MgNa₄Se₆Si₂ (space group C2) / r2SCAN / lattice constant a 7.659 Å / lattice constant b 11.86 Å / lattice constant c 7.050 Å
CuOSeY(100) surface (space group P4/nmm), 7.7-Å-thick slab / PBEsol / ionization potential 3.64 eV
Lu2Cu2O5 (space group C2/m) / HSE06 (remark: doubtful: it includes the strain energy of another functional's geometry) / energy of formation -2.18 eV per atom
Cd₆S₅Te(100) surface (space group C2), 6.3-Å-thick slab / PET-MAD-S 1.6 (machine-learned potential) / surface energy 0.48 J/m²
CaGa₂Ni₂(100) surface (space group I4/mmm), 4.1-Å-thick slab / LDA (remark: doubtful: it includes the strain energy of another functional's geometry) / surface energy 1.37 J/m²
MnSbTi(010) surface (space group Pnma), 5.7-Å-thick slab / r2SCAN (remark: doubtful) / net moment 0.67 μB per atom
Al₃As₃In₄P₄ (space group P1) / HSE06 / lattice constant a 4.092 Å / lattice constant b 7.074 Å / lattice constant c 12.31 Å
BiO₃Y (space group C2/c), zinc-for-bismuth substitution (Zn_Bi), 1 out of 8 / optPBE-vdW (remark: doubtful: it includes the strain energy of another functional's geometry) / substitution energy 1.55 eV
Fe₃Ni (space group P2/m) / BEEF-vdW / density of states within about 0.4 eV of the Fermi level 0.904 states/eV per atom / spin polarisation near the Fermi level -52.09 % / largest spin moment on one atom 2.592 μB
Ti6Rh7Al16 (space group Fm-3m), Au substituting for Rh (site 1 of 2), 1 in 7 / r2SCAN / density of states within about 0.4 eV of the Fermi level 0.397 states/eV per atom
ZrPtSSe3 (space group Cm), sheet, 2 layers / r2SCAN+D3(BJ) (remark: doubtful) / ionization potential 5.42 eV
Ti2Ag5 (space group I4/mmm), (110) surface, 10.2 Å film / WC (remark: doubtful: it includes the strain energy of another functional's geometry) / surface energy 1.62 J/m²
low-cristobalite aluminium orthophosphate(110) surface (space group C222₁), 10.2-Å-thick slab / HSE06@PBE / electron affinity 2.28 eV
Hf₂S₂SeTe (space group P1), neutral lithium at an interstitial site (Liᵢ), 24-atom supercell, referenced to the pure elements / r2SCAN+D3(BJ)-ATM / defect formation energy -1.57 eV
Hf₃N₈Sc₅ (space group R3̄m), arsenic-for-nitrogen substitution (As_N) (next to 3 Hf and 3 Sc), 1 out of 16 / r2SCAN / density of states within about 0.4 eV of the Fermi level 0.210 states/eV per atom
CNZr₃ (space group R3m), neutral zirconium vacancy defect (Vac_Zr) (next to 3 C and 3 N), 35-atom supercell, referenced to the pure elements / PBEsol / defect formation energy 5.87 eV
GaGeS (space group C2/m) / rev-vdW-DF2 / lattice constant a 6.567 Å / lattice constant b 3.811 Å / lattice constant c 11.08 Å / density 4.262 g/cm³ / mean distance to the nearest neighbour 2.395 Å / mean distance from S to its 3 nearest neighbours 2.404 Å
Pb₅S₃Se₂ (space group I4/mmm) / r2SCAN+rVV10 / hole mass (harmonic mean over directions) 0.140 m_e
Hf2Nb2In (space group I4/mmm), Ag substituting for In, 1 in 5 / HSE06 / substitution energy 0.60 eV
MoNb₅(110) surface (space group P4/mmm), 9.2-Å-thick slab / r2SCAN / work function 4.52 eV
SSe₃Zn₄ (space group I4̄2m), neutral selenium vacancy defect (Vac_Se) (site 2 of 2), simulation box of 32 atoms / r2SCAN / mean outward shift of the defect site's first shell of neighbours -0.088 Å / largest shift of a host atom 0.751 Å
palladium(II) selenite (PdSeO₃), neutral selenium vacancy defect (Vac_Se) in a sheet, simulation box of 40 atoms / HISS (remark: doubtful) / electron affinity 4.29 eV
Nb₅Ru₆Ta (space group Immm) / BEEF-vdW (remark: doubtful: it includes the strain energy of another functional's geometry) / energy of formation -0.29 eV per atom
CaCoGe₂Ni (space group I4̄m2) / LDA / density of states within about 0.4 eV of the Fermi level 0.733 states/eV per atom / spin polarisation near the Fermi level -1.46 % / largest spin moment on one atom 0.255 μB
MgLaY, (100) film, about 8 Å thick, with Cd for the outermost Mg / HSE06 / work function 3.10 eV
AlAsGa₂N₂ (space group Pm), neutral aluminum-on-gallium antisite defect (Al_Ga) (site 3 of 4), simulation box of 24 atoms / HSE06 / density of states within about 0.4 eV of the Fermi level 0.050 states/eV per atom
Ge₂O₁₂SiZn₆ (space group P1) / r2SCAN+D3(BJ) / mean electronic relative permittivity 3.179 / long-wavelength refractive index (mean over directions) 1.783
Ga₂Hf₅Ir (space group Fmmm), neutral hafnium vacancy defect (Vac_Hf) (4-fold site), simulation box of 32 atoms / HSE06 / density of states within about 0.4 eV of the Fermi level 0.764 states/eV per atom
AgBa₅(101) surface (space group P4/mmm), 8.1-Å-thick slab / HSE06 / calculated band gap 0.00 eV
Cu₂SnTe₃ (space group Cc) / r2SCAN / volume 28.7 Å³ per atom
Hf₄S₉TeV (space group P3m1), neutral sulfur vacancy defect (Va_S) (site 2 of 9), simulation box of 45 atoms / rVV10 / mean outward shift of the defect site's first shell of neighbours 0.301 Å / largest shift of a host atom 0.324 Å
AsFSrZn(100) surface (space group P4/nmm), 8.1-Å-thick slab / HSE06 / mean distance to the nearest neighbour 2.438 Å / distance between the film's outermost nuclei 6.377 Å / shortest distance between two atoms 2.374 Å